Calculations on La3Mn2Sb3O14 (R-3m) with HSE06 hybrid DFT yield a cell volume per atom of 13.3 Å³/atom.
With the study of adsorption in HSE06+D4 (starting from r2SCAN's structures), we obtain for TiNb<sub>2</sub>C<sub>2</sub> (11-1) (No. 15) a chlorine adsorption energy E<sub>ads</sub> at the HSE06-D4 level of -3.20 eV.